Simulation summary

crystal; system; theory; remark; result
the reaction Rh(Me-amd)* → Rh(CH3NC(CH3)NCH2)* + H* on Rh(111); Me-amd: N,N'-dimethylacetamidinate; RPBE//rev-vdW-DF2; -; activation energy from the adsorbed reactant 0.82 eV
SiF2* → SiF* + F* on the Si-terminated C54-TiSi2(111) surface; -; rev-vdW-DF2; "this method missed its lab check; the surface itself rearranges"; "activation energy from the adsorbed reactant 0.88 eV; TS energy vs. gas-phase reactant -0.79 eV"
the reaction CF2O* → CF2* + O* on W(110); -; rev-vdW-DF2; this method missed its lab check; "activation energy from the adsorbed reactant 0.03 eV; TS energy vs. gas-phase reactant -1.28 eV"
reaction Al(C2H5)3* → Al(C2H5)2* + C2H5* on Al-terminated RuAl(100) precovered with 4.7 C2H5 per nm²; 1.07 nm² of surface per periodic cell; optB88-vdW//rev-vdW-DF2; "the same calculation in rev-vdW-DF2 missed its lab check on clean surfaces' barriers; the barrier may be too high, as the path starts above the reactants' lowest state; the layer rearranges into a higher form than its reference, and a lower one may exist"; "activation energy from the adsorbed reactant 1.68 eV; TS energy vs. gas-phase reactant 0.75 eV"